Calculated properties

We ran r2SCAN+U on NaO5V4 (Cm) and found that its magnetization M is 0.00 μ_B/atom.

When AsCa2I (R-3m) is calculated with r2SCAN+rVV10, the magnetization M is 0.00 μ_B/atom.